[VASP (PBE, rigid bands)] F/Si4/CH3 under 1.5% tensile strain with a hole density of 1.7×10¹³ cm⁻²: Stark-induced change in the band gap = 3 meV
[r2SCAN meta-GGA] CH3|Ge2Si2|H at +2.7% strain with 8×10¹² holes per cm²: Stark-induced change in the band gap = 40 meV, capacitive equivalent thickness = 1.72 nm
[our DFT code (LDA, charged gate)] H|Si5|H at +1.5% strain with 8×10¹² holes per cm²: Stark-induced change in the band gap = -47 meV
[Quantum ESPRESSO (PBE, charged gate)] 1% tensile-strained Cl/Si4/NC with a 2D hole concentration of 2.45e13 cm⁻²: Stark-induced change in the band gap = -27 meV
[our DFT code (LDA, charged gate)] CH3|Si6|CN at −3% strain with 11×10¹² electrons per cm²: Stark-induced change in the band gap = -69 meV, gate bias = 2.28 V, capacitive equivalent thickness = 1.72 nm
[VASP (PBE, rigid bands)] CN|Ge2Si1|H at −0.48% strain with 6×10¹² electrons per cm²: Stark-induced change in the band gap = 71 meV, gate bias = -2.79 V, capacitive equivalent thickness = 1.84 nm
[Quantum ESPRESSO (PBE, charged gate)] H/Ge1Si2/CH3 under 3% compressive strain at a hole density of 1.65×10¹³ cm⁻²: Stark-induced change in the band gap = 86 meV
[our DFT code (LDA, charged gate)] H|Si2|Cl at +1% strain with 16×10¹² holes per cm²: Stark-induced change in the band gap = -29 meV, gate bias = -1.63 V, capacitive equivalent thickness = 1.70 nm
[our DFT code (LDA, charged gate)] Br|Ge3Si2|Br at −1.5% strain with 20×10¹² electrons per cm²: Stark-induced change in the band gap = 162 meV, capacitive equivalent thickness = 1.56 nm
[r2SCAN meta-GGA] H/Si5/H stack (3% tensile strain, 2.4E13 holes/cm²): Stark-induced change in the band gap = -59 meV, gate bias = -2.44 V, capacitive equivalent thickness = 1.76 nm
[our DFT code (LDA, charged gate)] H|Si1Ge1|CN at +2.5% strain with 20×10¹² electrons per cm²: Stark-induced change in the band gap = -34 meV
[r2SCAN meta-GGA] H|Si1Ge1|Br at −1.5% strain with 5×10¹² electrons per cm²: Stark-induced change in the band gap = -82 meV, capacitive equivalent thickness = 1.75 nm
[VASP (PBE, rigid bands)] H|Si2|Cl at −1% strain with 15×10¹² holes per cm²: Stark-induced change in the band gap = -29 meV, gate bias = -1.19 V, capacitive equivalent thickness = 1.69 nm
[Quantum ESPRESSO (PBE, charged gate)] Br|Si2|H at +2% strain with 25×10¹² electrons per cm²: Stark-induced change in the band gap = 32 meV
[r2SCAN meta-GGA] H–Ge1Si1Ge1–H film strained by +0.5% at an areal electron concentration of 1.5×10¹³ cm⁻²: Stark-induced change in the band gap = -25 meV, gate bias = 2.14 V, capacitive equivalent thickness = 1.71 nm
[Quantum ESPRESSO (PBE, charged gate)] Br/Si3/H stack (1.7e13 holes/cm², +3% strain): Stark-induced change in the band gap = 38 meV, capacitive equivalent thickness = 1.38 nm
[our DFT code (LDA, charged gate)] CCH|Si2|H at +2.1% strain with 4×10¹² holes per cm²: Stark-induced change in the band gap = 20 meV, capacitive equivalent thickness = 2.05 nm
[r2SCAN meta-GGA] H|Si1Ge1Si1|H at +0.5% strain with 4×10¹² electrons per cm²: Stark-induced change in the band gap = -19 meV, gate bias = 1.44 V, capacitive equivalent thickness = 1.84 nm
[Quantum ESPRESSO (PBE, charged gate)] Br|Si2|F at +2% strain with 25×10¹² electrons per cm²: Stark-induced change in the band gap = 0 meV
[our DFT code (LDA, charged gate)] Br–Ge2Si3–CH3 with a sheet electron concentration of 1.2×10¹³ cm⁻²: Stark-induced change in the band gap = 163 meV, capacitive equivalent thickness = 1.57 nm
[our DFT code (LDA, rigid bands)] CN|Ge1Si1Ge4|CN with 20×10¹² electrons per cm²: Stark-induced change in the band gap = -135 meV
[Quantum ESPRESSO (PBE, charged gate)] CN|Ge1Si1Ge1Si1|F at −3% strain with 8.3×10¹² electrons per cm²: Stark-induced change in the band gap = -22 meV, gate bias = -2.75 V, capacitive equivalent thickness = 1.78 nm
[VASP (PBE, rigid bands)] H|Ge1Si3|H with 10×10¹² electrons per cm²: Stark-induced change in the band gap = 118 meV, gate bias = 1.54 V, capacitive equivalent thickness = 1.77 nm
[VASP (PBE, rigid bands)] H/Si2Ge1Si2/CH3 under 3% compressive strain at a hole density of 1.65×10¹³ cm⁻²: Stark-induced change in the band gap = -27 meV